crystal	space group	case	theory	DOS within ~0.2 eV of E_F [states/eV per atom]	average Fermi velocity [10⁵ m/s]	strain energy [meV per atom]	average in-plane stress (tensile positive) [GPa]
intermetallic Sc2ZrIn	P4/mmm, No. 123	+2% biaxial strain parallel to (001)	DFT-PBEsol	0.986	2.984	2.896	1.239
C11b Cr2Al	-	+1.6% biaxial strain parallel to (110)	optB88-vdW	0.868	2.710	6.897	5.438